Calculations on Ba2Mg3Ga2 (space group #12) with r2SCAN yield a mean ε2 over 800–2500 nm (interband only, no Drude term) of 23. With r2SCAN, we obtain for Hf3Zr2Mn (space group #65) a mean ε2 over 800–2500 nm (interband only, no Drude term) of 42. Calculations on FeNi5Cu2 (space group #139) with r2SCAN yield a mean ε2 over 800–2500 nm (interband only, no Drude term) of 43. Calculations on Hf3TiSb2P2 (space group #156) with r2SCAN yield a mean ε2 over 800–2500 nm (interband only, no Drude term) of 35. With r2SCAN, we obtain for MgHf6In (space group #123) a mean ε2 over 800–2500 nm (interband only, no Drude term) of 50. With r2SCAN+rVV10, we obtain for Y4BiPTe2 (space group P2/m) a mean ε2 over 800–2500 nm (interband only, no Drude term) of 6.3. Calculations on ScTiGa6 (space group #123) with r2SCAN yield a mean ε2 over 800–2500 nm (interband only, no Drude term) of 34. With r2SCAN, we obtain for ZrRu5Ga4 (space group #123) a mean ε2 over 800–2500 nm (interband only, no Drude term) of 18.